Relaxed structures from a DFT study of a free-standing (111) film of 8 cation layers cut from polar orthorhombic (Pca21) HfO2; polar axis c, with 4 H2O taken up on each face and 1 × (H⁺ taken off on the positive face and H⁺ added on the negative face) per 45 Å² cell

They can include metastable forms, forms that only their symmetry keeps from distorting, and reference structures, such as a clean host or a free molecule. Many lattices were held, and may come from another functional. Learned potentials proposed many of the starting structures, and made any amorphous part.

A film (16 H, 32 Hf and 72 O atoms), relaxed in r2SCAN+rVV10:
120
Lattice="7.1084 0 0 3.5377 6.319 0 0 0 41.8" pbc="T T F"
H 2.91 5.08 6.995
H 4.862 1.708 7.129
O 3.374 4.357 7.43
H 7.81 3.159 7.542
H 2.306 3.311 7.5
H 5.797 4.851 7.527
O 5.675 1.788 7.641
H 5.847 2.803 7.712
O 1.523 2.676 7.755
H 0.6 0.465 7.89
O 6.333 4.209 8.004
O 0.975 0.139 8.717
O 8.662 5.691 8.931
O 3.648 2.546 9.267
Hf 3.405 4.693 9.518
Hf 5.218 1.259 9.811
Hf 1.836 1.738 9.799
O 6.903 2.467 9.928
Hf 7.133 4.57 9.905
O 3.306 0.27 10.437
O 8.989 3.722 10.601
O 5.093 4.526 10.671
O 9.979 6.304 10.977
O 1.592 1.433 11.829
O 4.628 1.991 11.768
O 7.186 4.607 12.116
Hf 3.435 0.45 12.569
Hf 5.315 3.689 12.62
Hf 7.108 0.238 12.841
Hf 8.753 3.342 12.774
O 3.341 4.44 12.899
O 6.901 2.282 13.365
O 5.401 5.731 13.518
O 5.126 0.139 13.651
O 2.815 1.99 13.928
O 5.116 3.402 14.737
O 8.136 4.025 14.696
O 7.19 0.287 15.087
Hf 6.965 2.447 15.487
Hf 8.871 5.685 15.604
Hf 5.185 5.322 15.676
O 3.337 0.124 15.821
Hf 3.544 2.239 15.794
O 3.329 4.279 16.303
O 5.401 1.409 16.467
O 1.549 2.162 16.591
O 6.349 3.989 16.857
O 4.571 6.018 17.628
O 8.651 5.4 17.693
O 3.618 2.286 18.022
Hf 3.4 4.449 18.431
Hf 1.754 1.362 18.534
Hf 5.183 1.005 18.626
Hf 7.078 4.236 18.728
O 6.872 2.125 18.765
O 6.865 6.278 19.243
O 8.939 3.409 19.405
O 5.088 4.157 19.531
O 9.892 5.99 19.798
O 1.542 1.08 20.63
O 4.572 1.698 20.569
O 7.154 4.285 20.96
Hf 3.398 0.129 21.37
Hf 5.293 3.362 21.474
Hf 8.722 3.004 21.562
O 3.303 4.124 21.701
Hf 3.506 6.234 21.67
O 6.864 1.958 22.182
O 5.367 5.408 22.346
O 8.624 6.157 22.473
O 2.786 1.67 22.735
O 8.113 3.698 23.507
O 5.078 3.082 23.569
O 3.58 6.281 23.901
Hf 6.934 2.125 24.304
Hf 8.828 5.363 24.422
Hf 5.148 5.003 24.501
Hf 3.51 1.916 24.607
O 6.839 6.123 24.645
O 3.292 3.955 25.131
O 5.365 1.094 25.288
O 1.517 1.83 25.399
O 6.339 3.674 25.661
O 8.636 5.1 26.525
O 4.54 5.685 26.451
O 3.581 1.968 26.839
Hf 1.72 1.042 27.339
Hf 3.367 4.129 27.26
Hf 5.141 0.701 27.468
Hf 7.052 3.907 27.528
O 6.841 1.795 27.561
O 6.811 5.946 28.021
O 1.784 3.089 28.206
O 5.074 3.781 28.338
O 9.881 5.685 28.641
O 1.538 0.777 29.438
O 4.446 1.381 29.431
O 7.16 4.021 29.775
Hf 6.848 6.087 30.134
Hf 5.254 3.087 30.304
Hf 1.524 2.663 30.366
O 3.215 3.776 30.549
Hf 3.464 5.958 30.512
O 6.76 1.71 30.816
O 5.267 5.096 31.049
O 8.574 5.839 31.335
O 2.714 1.237 31.668
H 8.432 5.004 31.858
H 2.13 0.829 32.323
H 4.048 1.875 32.307
O 8.254 3.453 32.355
O 4.81 2.511 32.491
H 7.396 3.189 32.702
O 0.15 0.115 32.857
H 6.525 0.747 32.906
H 4.335 3.217 32.981
H 2.224 3.757 33.34
H 3.434 5.638 33.387
O 3.039 4.075 33.894
H 2.882 3.819 34.805
